Simulation summary

[r2SCAN] Cu2AlS3 (Imm2): high-energy cut-off of the phonon spectrum = 56 meV
[PBEsol + SOC] Y4Sb3Te (Pmmm): high-energy cut-off of the phonon spectrum = 22 meV
[PBEsol + SOC] TiP-type HfP (P6_3/mmc): high-energy cut-off of the phonon spectrum = 51 meV
[r2SCAN] tetragonal Nb4N3: high-energy cut-off of the phonon spectrum = 75 meV
[r2SCAN] MoSi2-type Hf2Cu (I4/mmm): high-energy cut-off of the phonon spectrum = 21 meV
[r2SCAN] HfZrAl4 (F-43m): high-energy cut-off of the phonon spectrum = 61 meV
[r2SCAN] La3Sn7 (Cmmm): high-energy cut-off of the phonon spectrum = 20 meV
[r2SCAN] ErPtSn (P-62m): high-energy cut-off of the phonon spectrum = 23 meV
[PBEsol + SOC] Ca2Pt4P3 (I-4m2): high-energy cut-off of the phonon spectrum = 54 meV
[r2SCAN] Nb2BN (Cmcm): high-energy cut-off of the phonon spectrum = 92 meV
[PBEsol + SOC] CaAu4Cd2 (I4/mmm): high-energy cut-off of the phonon spectrum = 26 meV
[PBEsol + SOC] YZnSn2 (P4/nmm): high-energy cut-off of the phonon spectrum = 24 meV
[r2SCAN] ScZnAl2 (P4/mmm): high-energy cut-off of the phonon spectrum = 46 meV
[r2SCAN] Zr3Ga5 (Cmcm): high-energy cut-off of the phonon spectrum = 32 meV
[r2SCAN] HoAu3Al7 (R-3c): high-energy cut-off of the phonon spectrum = 46 meV
[r2SCAN] ScZr2N3 (Immm): high-energy cut-off of the phonon spectrum = 68 meV
[r2SCAN] Ca6Mg2O (Fm-3m): high-energy cut-off of the phonon spectrum = 32 meV
[r2SCAN] CaSb2 (P2_1/m): high-energy cut-off of the phonon spectrum = 25 meV
[r2SCAN] Ca2InN (Cmcm): high-energy cut-off of the phonon spectrum = 62 meV
[r2SCAN] CaPdCd (Pnma): high-energy cut-off of the phonon spectrum = 23 meV
[r2SCAN] TaW7 (Im-3m): high-energy cut-off of the phonon spectrum = 28 meV
[PBEsol + SOC] Hf2Si (I4/mcm): high-energy cut-off of the phonon spectrum = 44 meV
[r2SCAN] BaCu2As2 (I4/mmm): high-energy cut-off of the phonon spectrum = 25 meV
[r2SCAN] α2-Ti3Al: high-energy cut-off of the phonon spectrum = 41 meV
[PBEsol + SOC] TaGe (P2_13): high-energy cut-off of the phonon spectrum = 35 meV
[r2SCAN] TiO (P-62m): high-energy cut-off of the phonon spectrum = 76 meV
[PBEsol + SOC] Mg2Pt (I4/mcm): high-energy cut-off of the phonon spectrum = 42 meV
[r2SCAN] TmCu2Ge2 (I4/mmm): high-energy cut-off of the phonon spectrum = 36 meV
[r2SCAN] InP3 (R-3m): high-energy cut-off of the phonon spectrum = 55 meV
[r2SCAN] Sr3Pd4Ge4 (Immm): high-energy cut-off of the phonon spectrum = 29 meV
[PBEsol on HSE06 bands + SOC] chalcopyrite ZnSiP2 (I-42d), holes (remark: The power factor isn't converged with the carriers' mesh of wavevectors): high-energy cut-off of the phonon spectrum = 63 meV
[r2SCAN] Ba3Zn2Si4 (C2/m): high-energy cut-off of the phonon spectrum = 46 meV